| compound | system | method | remark | initial-state shift in As 3d core-electron binding energy (ΔCEBE) from its perfect-crystal value, for a single atom 3.4 Å from the defect center [eV] | initial-state As 3d core-level binding-energy shift relative to the perfect crystal, averaged over 2 atoms 4.4 Å from the defect center [eV] | initial-state As 3d core-level binding-energy shift relative to the perfect crystal, averaged over 4 atoms 5.2 Å from the defect center [eV] | initial-state As 3d core-level binding-energy shift relative to the perfect crystal, averaged over 3 atoms 5.4 Å from the defect center [eV] | initial-state shift in As 3d core-electron binding energy (ΔCEBE) from its perfect-crystal value, for a single atom 5.9 Å from the defect center [eV] | initial-state shift in As 3d core-electron binding energy (ΔCEBE) from its perfect-crystal value, for a single atom 6.1 Å from the defect center [eV] |
|---|---|---|---|---|---|---|---|---|---|
| zinc-blende gallium(III) arsenide | defect pair of an As vacancy and As-site C (VAs–CAs), charge state +2 | r2SCAN | such values missed their lab check; one k-point can split like atoms by about 0.3 eV | 0.52 | 0.27 | 0.21 | 0.60 | 0.19 | 0.59 |